First-principles data

isolated Co adatom on the fully condensed, siloxane-capped α-quartz SiO2(0001) surface / transition-state theory on rev-vdW-DF2 with r2SCAN+rVV10's prefactor (remark: the same calculation in r2SCAN+rVV10 missed its lab check on barriers; the search for paths was incomplete; the saddle is unconfirmed) / rate per path of hopping in the second easiest direction (25 °C) 1.2e+11 s⁻¹
vacuum-separated ZrO2 (010) slab containing 6 cation planes and constructed from the non-centrosymmetric orthorhombic structure (space group Pca2_1), bulk P along [001], NH3 surface density of 2 per 27 Å² on each of the two faces / HSE06 on r2SCAN+rVV10 geometries (remark: this method missed its lab check; sensitive to the arrangement of H; the k-mesh can miss a band edge) / ionisation energy (from the bulk band edge, mean of both faces) 5.22 eV
monoclinic Ga2O3, substitutional Li on the Ga site neighboring substitutional Ca on the Ga site, charge 0, spin 1/2, on the Ga site with 4 O at a mean 1.84 Å and the Ga site with 6 O at a mean 2.00 Å, about C1 symmetry, nucleus: O with 1 O at 1.31 Å, 1 Ga at 2.18 Å and 1 Ca at 2.43 Å, with the most spin / DD-PBE0 on HSE06 geometries / isotropic ¹⁷O hyperfine coupling a -51.2 MHz / axial ¹⁷O hyperfine coupling b (A∥ = a + 2b) -94.0 MHz / quadrupole coupling eQVzz/h of ¹⁷O 15.5 MHz / net spin on the atom (in its Voronoi cell) 0.536 electrons
monoclinic HfO2, vacancy on the O sublattice neighboring substitutional Y on the Hf site, charge +1, on the O site with 3 Hf at 2.04 to 2.14 Å, atom: Hf with 6 O at 2.02 to 2.15 Å, 2.3 Å from the defect / PBEsol ΔSCF on r2SCAN geometries (remark: such values missed their lab check, which had only other elements; the frozen core may make Hf's shifts 10 to 20% too large) / core-level Hf 4f binding-energy shift (relative to the perfect crystal) 0.41 eV